DFT results

TiN(001)–amorphous SiO2–TiN(001) junction with O added at an areal density of 1.7 nm⁻², Ti atom (bonded to 1 H at 1.74 Å and 6 N at 2.13 to 2.19 Å; bonded to the added H; 2.2 Å into the electrode from the electrode's outer plane) at interstitial H (3.2 Å into the electrode from the electrode's outer plane) in a stack / r2SCAN ΔSCF (remark: atoms' shifts narrowly missed their lab check; one small model of the interface) / Ti 2p chemical shift relative to the same atom in the absence of the defect -0.02 eV
monoclinic ZrO2 (P21/c), La on Zr's site next to Ti on Zr's site, charge -1, atom: Ti with 6 O at 1.81 to 2.16 Å, part of the defect / r2SCAN ΔSCF (remark: such values missed their lab check, which had only other elements) / Ti 2p XPS chemical shift vs. Ti on the Zr site (q = 0) -0.30 eV / initial-state Ti 2p binding-energy shift with respect to the Ti_Zr defect with charge 0 -0.49 eV / final-state screening term in ΔEB(Ti 2p) relative to Ti_Zr(q = 0) 0.19 eV
HfZrO4 (Pc), Mg on Hf's site next to Ti on Hf's site, polar orthorhombic phase, Hf and Zr in alternate (001) planes, charge 0, atom: Ti with 6 O at 1.84 to 2.29 Å, part of the defect / HSE06 ΔSCF on r2SCAN geometries (remark: such values missed their lab check, which had only other elements) / Ti 2p XPS chemical shift vs. Ti on the Hf site (q = 0) -0.28 eV
o-phase Hf0.5Zr0.5O2 MIM stack with TiN(111) as both electrodes, Ti atom (bonded to 2 O at 1.97 to 2.21 Å, 3 N at 1.99 to 2.10 Å and 1 F at 2.22 Å; bonded to the added F; in the electrode's outer plane that the polarization points towards) at interstitial F (1.1 Å outside the electrode's outer plane that the polarization points towards) in a stack / PBEsol ΔSCF on r2SCAN geometries (remark: atoms' shifts narrowly missed their lab check; one small model of the interface; the stack's own moments are left out) / Ti 2p chemical shift relative to the same atom in the absence of the defect 0.12 eV / initial-state term of ΔEB(Ti 2p) relative to the same atom in the defect-free model 0.17 eV / core-hole screening contribution to the Ti 2p shift with respect to the same atom in the absence of the defect -0.05 eV